DFT results

According to r²SCAN, Al2In2PAs3 (C2/m) (+3.6% biaxial strain in the (001) plane) has an electronic density of states near the Fermi level (within about 0.2 eV) of 0.385 states/eV per atom, a strain energy per atom of 22.27 meV atom⁻¹ and a half-trace of the in-plane stress tensor (compression negative) of 4.770 GPa.
At the HSE06 level, tetragonal AgHg₂GaTe₄ (I-42m) (biaxially strained by +2.4% in the (001) plane, cell otherwise fixed) shows a computed Eg of 0.39 eV.
At the PET-OMat-S (machine-learned potential) level, SrCoF6 (R-3m) shows a volume of 12.8 A^3/atom.
According to PBEsol, orthorhombic In₂SbAsS₆ (Pmn2₁) has a ΔEf of -0.41 eV/atom.
At the r²SCAN level, tetragonal AuZnAl₄ (I4₁/amd) (at the lattice parameters of NiZnAl₄) shows a phonon resistivity ρph perpendicular to c at room temperature of 5.927 μΩ cm, a c-axis ρe-ph at room temperature of 6.706 μΩ cm, an electron-phonon coupling parameter of 0.232 and an electron mean free path (EMFP) at room temperature of 26.93 nm.
At the PBEsol level, orthorhombic Na₂PtS₂ (Immm) shows a minimum optical phonon frequency ω_min at the Γ point (imaginary modes negative) of 85.55 cm^-1, a ⟨ε∞⟩ of 6.636 and a zero-frequency electronic refractive index (directional average) of 2.576.
According to AM05, tetragonal Al₂Pd₃Zn (P4/mmm) has a volume of 13.9 A^3/atom.
According to HSE06, orthorhombic Rb₂CuBi (Cmcm) has a computed minimum direct band gap of 1.214 eV and a directionally averaged hole effective mass (harmonic mean) of 1.608 m₀.
According to HSE06, orthorhombic W₂Ru (Cmmm) (remark: doubtful: it includes the strain energy of another functional's geometry) has a ΔEf of 0.20 eV/atom.
According to SG4, cubic MgNi₂Al (Fm-3m) has a minimum optical phonon frequency ω_min at the Γ point (imaginary modes negative) of 163.8 cm^-1.
At the PBEsol+D3 level, monoclinic Tl₂Ga₃P₃S₃ (Pm) shows a directionally averaged hole effective mass (harmonic mean) of 0.661 m₀.
At the LDA level, tetragonal ZrPbO₄ (I4₁md) shows a ΔEf of -2.45 eV/atom.
According to r²SCAN, LaYCu2O4 (P-3m1) has a computed Eg of 2.92 eV.
According to LDA, triclinic MgHgSn₂As₃P (P1) (biaxial ε∥ = +0.75%, (001) plane) has a volume of 26.4 A^3/atom.
According to PBEsol, V2Sn (I4/mmm) (-1% biaxial strain in the (100) plane) has an electronic density of states near the Fermi level (within about 0.2 eV) of 0.669 states/eV per atom, an average vF of 3.257 10⁵ m/s, a strain energy per atom of 2.352 meV atom⁻¹ and a half-trace of the in-plane stress tensor (compression negative) of -2.524 GPa.
According to rVV10, orthorhombic LuScTe₂BrCl (Pmm2) (biaxial ε∥ = -3%, (001) plane) has a minimum optical phonon frequency ω_min at the Γ point (imaginary modes negative) of 38.57 cm^-1.
According to r²SCAN, monoclinic InGaAl₄P₂As₄ (Cm) (biaxial ε∥ = +1%, (100) plane) has a strain energy per atom of 2.401 meV atom⁻¹ and a half-trace of the in-plane stress tensor (compression negative) of 1.658 GPa.
At the SevenNet-0 (machine-learned potential) level, tetragonal Ru₂FePd₅ (I4/mmm) (remark: not the ground state) shows a minimum optical phonon frequency ω_min at the Γ point (imaginary modes negative) of -187.3 cm^-1.
According to vdW-DF2, monoclinic Sc₃BiSeTe₅ (Cm) (biaxial ε∥ = -2%, (100) plane) has a volume of 33.1 A^3/atom.
According to HISS, cubic Ni₂PbO₄ (Fd-3m) has a net magnetization of 0.57 μB/atom.
According to PBEsol, L12 LaPb₃ has an electronic density of states near the Fermi level (within about 0.4 eV) of 0.588 states/eV per atom, a GH of 25.86 GPa, a Young's modulus (Voigt–Reuss–Hill average) of 67.18 GPa, a c11 of 79.99 GPa, a c12 of 43.52 GPa and a c44 of 32.68 GPa.
At the vdW-DF-cx level, hexagonal CsIrS₂ (P6₃/mmc) shows a computed minimum direct band gap of 1.318 eV.
At the M06-SX level, Be2CuInS4 (I-42m) (on the lattice of Be2CuGaS4) shows a computed minimum direct band gap of 3.496 eV.
At the PET-OMAD-S (machine-learned potential) level, rhombohedral CaAl₂P₂ (R-3m) shows a c44 of 40.64 GPa, a Poisson's ratio (Hill) of 0.230, an aggregate compressional wave velocity VP of 7.184 km/s, a transverse wave speed cT in a polycrystalline solid of 4.256 km/s and a θD from the mean sound velocity of 509.2 K.